Simulation summary

* Fm-3m Ag(100) on P42/mnm MgTa2O6(100): r²SCAN+rVV10 (remark: this method failed a lab check: work of separation) work of separation (WoS) 0.532 J/m2
* magnesium fluoride (100) deposited on bismuth oxide (010): r²SCAN+rVV10 work of separation (WoS) 0.462 J/m2, shortest interatomic distance across the interface 2.02 Å, interface dipole 1.48 eV